{"compound": "interstitial F in amorphous InGaZnO4", "system": "at a site where it rests at charge -1 as a fluoride ion, with F bonded to In at 2.21 Å, In at 2.32 Å, Fermi level at the conduction band minimum, against ½F2", "method": "r²SCAN", "remark": "a learned potential made the glass; not checked against measurements; one site in one model", "charged-state formation energy (q = -1) [eV]": -3.03}
{"compound": "SiF4(ads) on dehydrated amorphous SiO2, 1.4 free OH per 100 Å², strained Si exposed", "system": "coverage 0.69 per nm², intact", "method": "HSE06-D3//r2SCAN+rVV10", "remark": "the same calculation in r2SCAN+rVV10 missed its lab check; one small patch, and a learned potential made the glass; the surface is metastable, as it has a lower form; at best metastable, as a reacted form is lower in r2SCAN+rVV10", "adsorption energy E_ads (negative = exothermic) [eV]": -0.46}
{"compound": "bare Ru(0001)", "system": "ordered monolayer of the carboxylic acid C7H6O2 (R-COOH → RCOO* + ½ H2, R = phenyl), 3.97 molecules per nm², 2 per cell", "method": "rev-vdW-DF2", "remark": "this kind of calculation missed its lab check; such changes were mostly too negative", "WF shift vs. uncoated substrate [eV]": -1.66}